DFT results

elementary step Si2H6* → SiH3SiH2* + H* on F-covered Mo(110) with 7.1 preadsorbed F atoms per nm², lateral cell area: 1.12 nm² by harmonic transition-state theory on rev-vdW-DF2 (remark: this method missed its lab check on clean surfaces' barriers; the layer rearranges into a higher form than its reference, and a lower one may exist; an adsorbate has partly split; an adsorbed state may be short-lived; it may split as it lands; the barrier may be far too high, as the path may not begin at the reactant's lowest pose) → log10 of the forward rate constant in s⁻¹ at 200 °C 10.0, log10 of the forward rate constant in s⁻¹ at 300 °C 10.7, log10 of the forward rate constant in s⁻¹ at 400 °C 11.2
non-crystalline In–Ga–Zn oxide with [In]:[Ga]:[Zn] = 3:2:1, In atom (bonded to 6 O at 2.12 to 2.28 Å), no defects, quench #2 by HSE06 on r2SCAN geometries (remark: such values missed their lab check, which had only other elements; a learned potential made the glass; the sign means little, as η is near 1) → ¹¹⁵In quadrupolar coupling constant C_Q 149 MHz
gas-phase oxidative addition RhCp + CH3CH2I → Rh(C2H5)CpI by ωB97X-D3(BJ) → C···I distance for the cleaved bond in the product 3.30 angstrom, Mayer bond order of the broken C-I bond in the product 0.00, r_Rh–C (new bond, product geometry) 2.03 angstrom, Mayer's bond order for the new rhodium-carbon bond in the reaction product 0.90, r_Rh–I (new bond, product geometry) 2.61 angstrom, Mayer's bond order for the new rhodium-iodine bond in the reaction product 0.85
C15 CaPt2 (Fd-3m), r2SCAN structure by r²SCAN → vF (Fermi-surface average) 5.45 ×10⁵ m/s